Computed values

1. Ce$_{3}$Pm$_{2}$HoN$_{6}$ (space group No. 12): r2SCAN μ$_{tot}$ (excl. Pm 4f and Ho 4f moments) 0.00 μB per formula unit